Crystal; Space group; Case; Method; Remark; Computed smallest direct gap [eV]; observed
Sr2HfSnO6; Fm-3m; -; GW (G₀W₀@PBE); -; 5.331; -
orthorhombic F4MgPb; Pmn2_1, orthorhombic; -; GLLB-SC; -; 7.396; -
wurtzite mercury telluride; -; -; PBE0; doubtful: the k-mesh, or the interpolation on it, may be too coarse; 0.615; HgTe (F-43m): band gap = 0.0 eV (300 K)
rhombohedral ordered Ge0.75Si0.25; R3m, rhombohedral; shear strain of +3.6% between the [0001] and [11-20] directions; GW (G₀W₀@PBE); -; 0.854; -